the gas-phase dissociation P(SMe)3 → P(SMe)2 + SMe by r²SCAN-D4//ωB97X-D3(BJ) (remark: not checked against measurements) → D_0 2.46 eV
gas-phase dissociation LaCl2(OtBu) → LaCl2 + OtBu by PBE0-D3(BJ)//ωB97X-D3(BJ) (remark: not checked against measurements) → D_0 4.91 eV
the gas-phase dissociation TeCl(NiPr2) → TeCl + NiPr2 by CCSD(T)//ωB97X-D3(BJ) (remark: not checked against measurements) → D_0 2.05 eV
gas-phase dissociation W(CO)5(PMe3) → W(CO)4(PMe3) + CO by PBE0-D3(BJ)//ωB97X-D3(BJ) (remark: not checked against measurements) → D_0 2.11 eV
the gas-phase dissociation SeCl(OtBu) → SeCl + OtBu by PBE0-D3(BJ)//ωB97X-D3(BJ) (remark: not checked against measurements) → D_0 2.30 eV
gas-phase dissociation MgCp2(NH3) → MgCp2 + NH3 by r²SCAN-D4//ωB97X-D3(BJ) (remark: not checked against measurements) → D_0 0.36 eV
gas-phase dissociation PdH(hfac) → Pd(hfac) + H, hfac: hexafluoroacetylacetonato by ωB97M-V//ωB97X-D3(BJ) (remark: not checked against measurements) → D_0 2.07 eV
gas-phase dissociation YCp2(SH) → YCp2 + SH by ωB97M-V//ωB97X-D3(BJ) (remark: not checked against measurements) → D_0 4.34 eV
gas-phase dissociation Y(NH2)(NEtMe)2 → Y(NH2)(NEtMe) + NEtMe by r²SCAN-D4//ωB97X-D3(BJ) (remark: not checked against measurements) → D_0 3.31 eV
gas-phase dissociation Ru(vtms)(CO)3 → Ru(vtms)(CO)2 + CO, vtms: vinyltrimethylsilane by r²SCAN-D4//ωB97X-D3(BJ) (remark: not checked against measurements) → D_0 1.58 eV
gas-phase dissociation BMe2(OPh) → BMe(OPh) + CH3 by B2GP-PLYP-D3(BJ)//ωB97X-D3(BJ) (remark: not checked against measurements) → D_0 4.36 eV
gas-phase dissociation SeMe(OtBu) → Se(OtBu) + CH3 by PBE0-D3(BJ)//ωB97X-D3(BJ) (remark: not checked against measurements) → D_0 2.48 eV
gas-phase dissociation GeMe2(OMe)2 → GeMe2(OMe) + OCH3 by CCSD(T)//ωB97X-D3(BJ) (remark: not checked against measurements) → D_0 4.19 eV
the gas-phase dissociation TaCl3(OiPr)2 → TaCl2(OiPr)2 + Cl by r²SCAN-D4//ωB97X-D3(BJ) (remark: not checked against measurements) → D_0 4.32 eV
gas-phase dissociation SiCpMe3 → SiMe3 + Cp by CCSD(T)//ωB97X-D3(BJ) (remark: not checked against measurements) → D_0 3.30 eV
gas-phase dissociation 4-MeOC6H4NH2 → C6H6N (SMILES Nc1cc[c]cc1) + OCH3, parent molecule: 4-methoxyaniline by CCSD(T)//ωB97X-D3(BJ) (remark: not checked against measurements) → D_0 4.31 eV
the gas-phase dissociation SeH(NEt2) → Se(NEt2) + H by PBE0-D3(BJ)//ωB97X-D3(BJ) (remark: not checked against measurements) → D_0 2.60 eV
the gas-phase dissociation Hf(NMe2)3(SMe) → Hf(NMe2)3 + SMe by ωB97M-V//ωB97X-D3(BJ) (remark: not checked against measurements) → D_0 4.14 eV
gas-phase MoCl5[N(Si(CH3)3)2] → MoCl5 + N(Si(CH3)3)2, hmds: bis(trimethylsilyl)amido by PBE0-D3(BJ)//ωB97X-D3(BJ) (remark: not checked against measurements; the double hybrid and the other functionals disagree) → D_0 1.39 eV
gas-phase dissociation CoCp(PF3) → CoCp + PF3 by ωB97M-V//ωB97X-D3(BJ) (remark: not checked against measurements) → D_0 1.67 eV
the gas-phase dissociation IrCp(CO)(NCMe) → IrCp(NCMe) + CO, NCMe: acetonitrile by PBE0-D3(BJ)//ωB97X-D3(BJ) (remark: not checked against measurements) → D_0 1.86 eV
the gas-phase dissociation PtCl2(CO)2 → PtCl2(CO) + CO by CCSD(T)//ωB97X-D3(BJ) (remark: not checked against measurements) → D_0 1.77 eV
gas-phase dissociation PMe2(NiPr2) → PMe2 + NiPr2 by PBE0-D3(BJ)//ωB97X-D3(BJ) (remark: not checked against measurements) → D_0 2.77 eV
the gas-phase dissociation La(NCO)3 → La(NCO)2 + NCO by ωB97M-V//ωB97X-D3(BJ) (remark: not checked against measurements) → D_0 5.28 eV
gas-phase dissociation LaCl2(NHtBu) → LaCl2 + NHtBu by r²SCAN-D4//ωB97X-D3(BJ) (remark: not checked against measurements) → D_0 3.77 eV
gas-phase dissociation MgCp(NHtBu) → Mg(NHtBu) + Cp by r²SCAN-D4//ωB97X-D3(BJ) (remark: not checked against measurements) → D_0 3.43 eV
the gas-phase dissociation In(NH2)(NHtBu)2 → In(NHtBu)2 + NH2 by B2GP-PLYP-D3(BJ)//ωB97X-D3(BJ) (remark: not checked against measurements) → D_0 2.99 eV
dissociation of MgCl(NiPr2) into Mg(NiPr2) and Cl in the gas phase by PBE0-D3(BJ)//ωB97X-D3(BJ) (remark: not checked against measurements) → D_0 4.82 eV